r²SCAN run on Rh₃ScSi₇ (R3̄c, No. 167) finished: magnetic moment per atom = 0.00 μ_B/atom
r²SCAN run on RuYB₂ (Pnma, No. 62) finished: magnetic moment per atom = 0.00 μ_B/atom
r²SCAN run on TaZr₂C₃ (P3̄m1, No. 164) finished: magnetic moment per atom = 0.00 μ_B/atom
r²SCAN+rVV10 run on In₂MgTe₃ (I4/mmm, No. 139) finished: magnetic moment per atom = 0.00 μ_B/atom
GGA-PBE run on Pt₂MgNa (P4/mmm, No. 123) finished: magnetic moment per atom = 0.00 μ_B/atom
r²SCAN+rVV10 run on Cs₂SiAsP (C2/m, No. 12) finished: magnetic moment per atom = 0.00 μ_B/atom
r²SCAN+rVV10 run on RuLaSi (P4/nmm, No. 129) finished: magnetic moment per atom = 0.00 μ_B/atom
r²SCAN+rVV10 run on ZnPO₃I (P2₁, No. 4) finished: magnetic moment per atom = 0.00 μ_B/atom
HSE run on GaCdPS (Cc, No. 9) finished: magnetic moment per atom = 0.00 μ_B/atom
r²SCAN run on WLi₂O₄ (P2₁/c, No. 14) finished: magnetic moment per atom = 0.00 μ_B/atom
r²SCAN run on Cd₂Ni (P4/mmm, No. 123) finished: magnetic moment per atom = 0.00 μ_B/atom
GGA-PBE run on BeNbSi (P6̄m2, No. 187) finished: magnetic moment per atom = 0.00 μ_B/atom